Calculations on trigonal InMnGaF6 (P312) with HSE06 yield a calculated widest gap near the Fermi level of 4.322 eV, a calculated gap between filled and empty levels of 4.322 eV and a largest spin moment on one atom of 4.647 μB. Calculations on ScCoNiGe2 (I-4m2) with PET-OMat-S (machine-learned potential) yield a bulk modulus of 126 GPa. With r²SCAN, we obtain for the (110) surface of NbAlC (P4/nmm) (6.6 Å film) a calculated band gap of 0.00 eV. With PBEsol, we obtain for the (10-11) surface of CoNi (P-3m1) (4.1 Å film) a surface energy of 3.03 J/m2. Calculations on tetragonal Y5InSe4 (I4/m) with PET-OMat-S (machine-learned potential) (remark: without LO-TO splitting) yield a highest zone-center phonon of 203 cm-1. With r2SCAN+D3(BJ)-ATM, we obtain for the (110) surface plane of tetragonal LaPdSi (I41md) (d_slab = 12.0 Å) a surface energy of 1.32 J/m2. Calculations on K incorporated on the Sr sublattice in monoclinic SrCa2YPt (P2/m) (1/6 substitution) with HSE06 yield a substitution energy of 0.43 eV. With WC, we obtain for the (010) surface plane of monoclinic Sr2Ga2Al (C2/m) (d_slab = 9.2 Å) (remark: doubtful: it includes the strain energy of another functional's geometry) a surface energy of 0.93 J/m2. With r²SCAN, we obtain for V5Cr (P63/mmc) a density of states within about 0.4 eV of the Fermi level of 0.629 states/eV per atom. With r²SCAN, we obtain for a neutral Nb vacancy (site 4 of 5) in orthorhombic Nb11W (Immm) (36-atom host supercell) a density of states within about 0.4 eV of the Fermi level of 1.211 states/eV per atom. Calculations on orthorhombic AuCuZn2 (Pmmn) with r2SCAN+rVV10 yield a density of states within about 0.4 eV of the Fermi level of 0.252 states/eV per atom. Calculations on a neutral Si vacancy (site 4 of 5) in trigonal HfCo2NiSi5 (P3m1) (36-atom supercell, elemental reference states) with HSE06 (remark: doubtful: it includes the strain energy of another functional's geometry) yield a formation energy of 2.67 eV.